DFT results

r²SCAN gives an In atom (bonded to 5 O; 3.28 Å from the defect) at interstitial H (charge -1; as a hydroxyl; nearest metals In at 2.6 Å, Ga at 2.6 Å, Ga at 3.1 Å, In at 3.3 Å and Ga at 3.4 Å) in a-InGaZnO4 (low density, 5.53 g/cc) (remark: not checked against measurements; a learned potential made the glass; metals trap two of the electrons, and in HSE06 such forms are almost never as stable as charge +1; without the cell's charged background, about 0.2 eV higher per unit of positive charge; with the core hole its sign may differ) an initial-state contribution to the In 1s binding energy shift from the average over In atoms in the defect-free film of -0.03 eV and an initial-state ΔBE(In 1s) vs. the same atom without the defect of 0.41 eV.